Computed values

- In₂AlAs₃ (space group C222₁): WC electron effective mass 0.03 m_e
- Ag₂AlGaSe₄ (space group Pc): r²SCAN electron effective mass 0.14 m_e
- ordered GaSe₀.₇₅S₀.₂₅ (space group C2/m), sheet, 3 ML: HISS+SOC (remark: doubtful) electron effective mass 0.39 m_e
- NbCoSi (space group F-43m): LDA electron effective mass 0.20 m_e
- Sn3SiO8 (space group P-4m2): PBEsol+D3(BJ) electron effective mass 0.34 m_e
- Na₂CaMgBr₆ (space group R3): HSE electron effective mass 0.32 m_e
- WSe₃O₁₂ (space group R-3): mBJ electron effective mass 0.70 m_e
- Mg2CdHf3N6 (space group P31m): N12-SX electron effective mass 0.72 m_e
- LaCrCl₆ (space group Fm-3m): GGA-PBEsol (remark: doubtful) electron effective mass 0.70 m_e
- In₄Al₂AsSb₅ (space group C2): r²SCAN electron effective mass 0.04 m_e
- ScHI₂ (space group R3m): r²SCAN (remark: doubtful) electron effective mass 1.06 m_e
- Al8P5BiAs2 (space group Pm): HLE17 electron effective mass 0.34 m_e
- Bi₂In₂Te₅S (space group Pm): HSE06+D3(BJ) (remark: doubtful) electron effective mass 0.17 m_e
- LaBiO₂Te (space group I4mm): BEEF-vdW electron effective mass 0.19 m_e
- InAlS₃ (space group Cmc2₁): r²SCAN+D3(BJ)-ATM electron effective mass 0.37 m_e
- BaCuPS₄ (space group I-4): r²SCAN electron effective mass 1.56 m_e
- Ba₂MgF₆ (space group I4/mmm): GGA-PBEsol electron effective mass 0.66 m_e
- tungsten dichloride dioxide (space group Cc), sheet, 3 ML: r²SCAN electron effective mass 0.52 m_e
- GaB₄As₂P₂Sb (space group P1): r²SCAN (remark: doubtful) electron effective mass 0.30 m_e
- Te₂Se (space group R3m), sheet, 2 ML: r²SCAN+D4 electron effective mass 0.11 m_e
- PbSnPo2 (space group R-3m): HSE (remark: doubtful: the gap is so narrow that the bands may be inverted) electron effective mass 0.08 m_e
- LiYF4 (space group I41/a): LDA electron effective mass 0.61 m_e
- Al₅P₂AsSb₂ (space group Imm2): HISS+SOC electron effective mass 0.33 m_e
- CdZnSiGeAs₄ (space group I-4): LDA electron effective mass 0.03 m_e